Computed values

## ZnAl2As2Te in Cmc21
r²SCAN results
magnetic moment: 0.00 μB/atom